Computed values

crystal  space group  theory  rigidity modulus [GPa]  Young's modulus E [GPa]  measured
trigonal Ni2Al2Si  P-3m1  r2SCAN  104  258  -
Ba3Y2Ir2O12  Pn-3m  r2SCAN  79  200  -
trigonal Mg2SnF6  P-31m  r2SCAN  29  77  -
tetragonal V4CuGa3  P-4m2  r2SCAN  73  184  -
orthorhombic BaMnO2  Imma  r2SCAN  58  141  -
rhombohedral CaCd7Al4As4S8  R3m  r2SCAN+rVV10  20.4  55.3  -
monoclinic Cs2NiFeO4  C2  r2SCAN+U  24  65  -
trigonal TiFeAs2  P-3m1  r2SCAN  65  160  -
cubic Zr2Ni6Al5  Pm-3  r2SCAN  90  229  -
FeTiTe  F-43m  r2SCAN  83  212  -
rhombohedral bismuth manganese trioxide (BiMnO3)  R3  r2SCAN+U  51  134  -
orthorhombic Mn2NiSi3  P212121  r2SCAN  101  253  -
MgSn2As2  I41/amd  r2SCAN+rVV10  20  53  -
tetragonal MnCoAl2  I4/mmm  r2SCAN  84  210  -
triclinic NaAl(CO3)2·10H2O  P-1  r2SCAN+rVV10  12.9  32.6  -
KCN  P63mc  r2SCAN  1  4  -
cubic Mn2Al  Fd-3m  PBEsol  84  223  -
MnNi4Be2Ga  P4/mmm  r2SCAN  100  252  -
monoclinic indium(II) selenide (InSe)  C2/m  r2SCAN+rVV10  9  21  -
AgInS2  R-3m  r2SCAN  21  57  -
calcite-type cobaltous carbonate  -  r2SCAN+U  62  160  -
MnAuGe  Cmcm  r2SCAN  16  45  -
α-iron sesquioxide  -  r2SCAN+U+rVV10  94  247  shear modulus 91 GPa (hematite, 298 K), Young's modulus 200 GPa (hematite, approximate)
tetragonal Ba4P2S  I-42d  r2SCAN+rVV10  22  55  -
orthorhombic SrHgHf2O6  Cmcm  r2SCAN  95  243  -
monoclinic Ti11S2  C2/m  r2SCAN  47  124  -
Zr10RhSnSb4  I422  r2SCAN  51  135  -
rhombohedral Mn4Co  R-3m  r2SCAN  48  123  -
monoclinic Ag2InI5  C2  r2SCAN  5  12  -
trigonal Ca3ZrSe4  P3m1  r2SCAN+rVV10  44  109  -
ZnBe(SeO4)2  P-4  r2SCAN  16  39  -
gamma2-Mn5Al8  R3m  r2SCAN  62  150  -